Dy<sub>2</sub>O<sub>3</sub> (space group P-3m1, #164), F interstitial
functional: the study of a defect (r²SCAN, against HSE06's band edges)
defect formation energy at mid-gap under the most favorable growth conditions: 0.69 eV
midgap interstitial formation energy E<sub>form</sub> relative to the elemental phase: -2.97 eV

Bi7ReSb24Se48 (space group Cm)
functional: r²SCAN+rVV10
remark: the magnetic order is undecided
magnetization M: 0.0 μ_B/atom

Na<sub>2</sub>InAlS<sub>4</sub> (space group I-4, #82)
functional: r²SCAN+rVV10
magnetization M: 0.0 μ_B/atom

BaSrCeBiO<sub>6</sub> (space group P-1, #2)
functional: r²SCAN+rVV10
density: 6.86 g/cc
E<sub>hull</sub> (compound itself excluded from the hull): 39 meV atom⁻¹
cohesive energy of the solid: 5.56 eV atom⁻¹

paraelectric K<sub>2</sub>SeO<sub>4</sub>
functional: hybrid DFT (HSE06)
calculated bandgap energy: 6.1 eV

Ti<sub>6</sub>Cr<sub>7</sub> (space group R-3m, #166)
functional: DFT (r2SCAN)
mean formation energy of a set of vacancies: 2.68 eV

Y<sub>3</sub>GeN<sub>2</sub> (001) (space group C2/m, #12)
functional: DFT (r2SCAN)
surface energy: 1.2 J m⁻²

LiFeP (space group P4/nmm, #129)
functional: DFT (r2SCAN)
compression modulus: 52 GPa

Na<sub>3</sub>CuI<sub>4</sub> (space group Pmn2<sub>1</sub>, #31)
functional: DFT (r2SCAN)
formation enthalpy: -1.1 eV atom⁻¹

LiCrGeO4 (space group P4322)
functional: r²SCAN+U+rVV10
density: 4.74 g/cc
E<sub>hull</sub> (compound itself excluded from the hull): -30 meV atom⁻¹
experiment: LiCrGeO4 (spinel, Fd-3m): density 4.72 g/cm³ (X-ray density)

Pt (space group Fm-3m), (100) surface, slab: large
functional: DFT (r2SCAN)
hydrogen adsorption energy calculated with the r²SCAN functional: -0.75 eV

Na3MoO4 (space group Pmn21)
functional: r²SCAN+U+rVV10
rigidity modulus: 18 GPa
Young's modulus E: 48 GPa

Li<sub>3</sub>Al<sub>2</sub>VO<sub>6</sub> (space group C2/m, #12)
functional: DFT (r2SCAN)
magnetization M: 0.0 μ_B/atom

LuAg<sub>40</sub>Sb<sub>7</sub>S<sub>32</sub> (space group Cm, #8)
functional: r²SCANh
calculated bandgap energy: 1.5 eV

HfZr<sub>2</sub>Mn<sub>9</sub> (space group P3m1, #156)
functional: DFT (r2SCAN)
formation enthalpy: -0.1 eV atom⁻¹

Mn<sub>3</sub>Ga<sub>2</sub>Al<sub>2</sub> (112) (space group C2/m, #12)
functional: RPBE
remark: on (112), next to Mn
DFT-RPBE energy of side-by-side H<sub>2</sub> dissociation products: -0.53 eV